According to r²SCAN, Co4Ta2O9 [P-3c1] has a density of 7.60 g/cm³, an energy above competing phases of 56 meV/atom and a cohesive energy of 6.06 eV/atom.
According to r2SCAN+rVV10, LaNi4B [P6/mmm] has a shear modulus of 74 GPa and a Young's modulus of 193 GPa.